DFT results

- Al3CuRh4 [Pmmm, no. 47], pressurized to 1.5 GPa: AM05+SOC near-Fermi-level density of states (DOS, window half-width ≈ 0.2 eV) 0.421 states/eV per atom
- B2GaIr2 [I4/mmm, no. 139]: r2SCAN near-Fermi-level density of states (DOS, window half-width ≈ 0.2 eV) 0.409 states/eV per atom
- CuPdZr2 [P4/mmm, no. 123]: HSE06 near-Fermi-level density of states (DOS, window half-width ≈ 0.2 eV) 0.639 states/eV per atom, average v_F 4.471 10⁵ m/s
- CaCu2O4Zn [Pmmm, no. 47]: rev-vdW-DF2 near-Fermi-level density of states (DOS, window half-width ≈ 0.2 eV) 0.464 states/eV per atom
- CoIrNi5 [I4mm, no. 107]: PBEsol near-Fermi-level density of states (DOS, window half-width ≈ 0.2 eV) 1.542 states/eV per atom, spin polarisation near the Fermi level -53.97 %, highest spin moment of any atom 1.722 μB
- GaMnNi6 [P-6m2, no. 187]: r²SCAN+SOC near-Fermi-level density of states (DOS, window half-width ≈ 0.2 eV) 0.765 states/eV per atom, highest spin moment of any atom 3.680 μB, max. abs. orbital moment on a single atom 0.028 μB
- tetragonal YC2 [I4/mmm], +1% uniaxial strain along [110]: LDA near-Fermi-level density of states (DOS, window half-width ≈ 0.2 eV) 0.239 states/eV per atom, average v_F 9.878 10⁵ m/s, E_strain 0.901 meV/atom, σ_uniaxial (tensile > 0) 2.289 GPa
- NiPt2Ru3 [R3m, no. 160]: HSE06 near-Fermi-level density of states (DOS, window half-width ≈ 0.2 eV) 0.788 states/eV per atom
- Ag2AlCuSc4 [R-3m, no. 166]: r²SCAN+SOC near-Fermi-level density of states (DOS, window half-width ≈ 0.2 eV) 0.721 states/eV per atom
- InLa2O2 [I4/mmm, no. 139]: HSE06 near-Fermi-level density of states (DOS, window half-width ≈ 0.2 eV) 0.531 states/eV per atom
- NbNiRu2 [P4/mmm, no. 123], -3.6% biaxial strain parallel to (100), zero out-of-plane strain: PBEsol near-Fermi-level density of states (DOS, window half-width ≈ 0.2 eV) 0.755 states/eV per atom, average v_F 4.630 10⁵ m/s, E_strain 77.34 meV/atom, half-trace of the in-plane stress tensor (compression negative) -27.55 GPa
- ordered YPt2In0.5Ga0.5 [P-3m1, no. 164]: PBEsol near-Fermi-level density of states (DOS, window half-width ≈ 0.2 eV) 0.512 states/eV per atom
- PdAuGa2 [P4/mmm]: HSE06 near-Fermi-level density of states (DOS, window half-width ≈ 0.2 eV) 0.227 states/eV per atom, G_H 16.58 GPa, polycrystalline Young's modulus (Hill) 47.65 GPa, c11 143.5 GPa, c12 114.4 GPa, c13 117.2 GPa
- Cr2Pd3Pt5 [Pm, no. 6], ferromagnetic: OFR2 near-Fermi-level density of states (DOS, window half-width ≈ 0.2 eV) 1.278 states/eV per atom, spin polarisation near the Fermi level 38.93 %, highest spin moment of any atom 2.930 μB
- HfIrO6Sr2 [C2/m, no. 12], pressurized to 10 GPa: WC near-Fermi-level density of states (DOS, window half-width ≈ 0.2 eV) 0.445 states/eV per atom, spin polarisation near the Fermi level -41.50 %, highest spin moment of any atom 0.383 μB
- AlNi2PtSc4 [R-3m, no. 166], -0.5% (0001) biaxial strain: r2SCAN near-Fermi-level density of states (DOS, window half-width ≈ 0.2 eV) 0.611 states/eV per atom, E_strain 0.513 meV/atom, half-trace of the in-plane stress tensor (compression negative) -0.979 GPa
- ordered V3Al0.5Ga0.5 [Amm2, no. 38], cell parameters taken from Ta6AlGa: BEEF-vdW near-Fermi-level density of states (DOS, window half-width ≈ 0.2 eV) 1.195 states/eV per atom
- AgAl4IrNiPt [Pmmm, no. 47]: HSE12s near-Fermi-level density of states (DOS, window half-width ≈ 0.2 eV) 0.225 states/eV per atom
- V3Co2Pt [P4/mmm], on the lattice of V3Rh2Pt: r2SCAN near-Fermi-level density of states (DOS, window half-width ≈ 0.2 eV) 1.167 states/eV per atom, G_H 70.68 GPa, polycrystalline Young's modulus (Hill) 184.4 GPa, c11 299.0 GPa, c12 79.24 GPa, c13 97.36 GPa
- AgAl3Ba2Cd4 [P-4m2, no. 115], cell parameters taken from Ba2AgIn4Al3: PBEsol (remark: doubtful) near-Fermi-level density of states (DOS, window half-width ≈ 0.2 eV) 0.652 states/eV per atom
- AsGaRh5 [P4/mmm, no. 123], cell parameters taken from Pt5GaAs: AM05+SOC near-Fermi-level density of states (DOS, window half-width ≈ 0.2 eV) 1.253 states/eV per atom
- Al3Co2Fe2Si [P4/mmm, no. 123], +2% [001] uniaxial strain: PBEsol (remark: doubtful) near-Fermi-level density of states (DOS, window half-width ≈ 0.2 eV) 0.821 states/eV per atom
- AuPtTi [I4mm, no. 107]: r2SCAN near-Fermi-level density of states (DOS, window half-width ≈ 0.2 eV) 0.430 states/eV per atom, average v_F 4.395 10⁵ m/s
- TiAl3-type InPd3 [I4/mmm, no. 139]: TPSS near-Fermi-level density of states (DOS, window half-width ≈ 0.2 eV) 0.428 states/eV per atom, average v_F 6.114 10⁵ m/s
- Mn2P2Zr [I4/mmm, no. 139]: optB88-vdW near-Fermi-level density of states (DOS, window half-width ≈ 0.2 eV) 0.796 states/eV per atom
- Bi3CoMn [Cmmm, no. 65]: PBEsol near-Fermi-level density of states (DOS, window half-width ≈ 0.2 eV) 0.601 states/eV per atom, spin polarisation near the Fermi level -6.78 %, highest spin moment of any atom 3.660 μB
- BCCo2In2Rh4 [I4/mmm, no. 139]: SCAN near-Fermi-level density of states (DOS, window half-width ≈ 0.2 eV) 0.464 states/eV per atom, spin polarisation near the Fermi level -20.90 %, highest spin moment of any atom 1.438 μB
- CuGeNS [R3m, no. 160]: PBEsol near-Fermi-level density of states (DOS, window half-width ≈ 0.2 eV) 0.170 states/eV per atom, average v_F 3.286 10⁵ m/s
- W [Im-3m]: PBEsol near-Fermi-level density of states (DOS, window half-width ≈ 0.2 eV) 0.463 states/eV per atom, average v_F 8.083 10⁵ m/s, G_H 156.9 GPa, polycrystalline Young's modulus (Hill) 405.0 GPa, c11 547.4 GPa, c12 210.3 GPa; vs observed: shear modulus 153 GPa (bcc), Young's modulus 407 GPa (wire), C11 502 GPa (single crystal, 298 K), C12 198 GPa (bcc, single crystal, 298 K)
- GeNi3Pd2Si3 [Amm2, no. 38], sheared by +3.6% between the [010] and [100] axes: LAK near-Fermi-level density of states (DOS, window half-width ≈ 0.2 eV) 0.334 states/eV per atom
- hexagonal Sb2Te, sheared by +4.5% between the [11-20] and [1-100] axes: LDA near-Fermi-level density of states (DOS, window half-width ≈ 0.2 eV) 0.088 states/eV per atom
- Au2Cu7 [P-31m, no. 162]: vdW-DF-cx near-Fermi-level density of states (DOS, window half-width ≈ 0.2 eV) 0.266 states/eV per atom